We ran HSE06 on a (101) slab of MgZr4Rh5 (P4/mmm, no. 123) (t_film = 12.7 Å) and found that its theoretical Eg is 0.00 eV.

We ran r2SCAN on In_Sn[0] in Ni8InSn2 (Immm, no. 71) (33-atom supercell) and found that its DOS within ~0.4 eV of EF is 0.912 states/eV per atom.

When Li_Cu in melilite-type Sr2CuSi2O7 (1/4 substitution) is calculated with AM05 (remark: doubtful: it includes the strain energy of another functional's geometry), the substitution energy E_sub is -2.49 eV.

When a (100) slab of K2MnI5 (I4mm, no. 107) (t_film = 4.2 Å) is calculated with r²SCAN+rVV10, the surface energy γ is 0.18 J/m^2.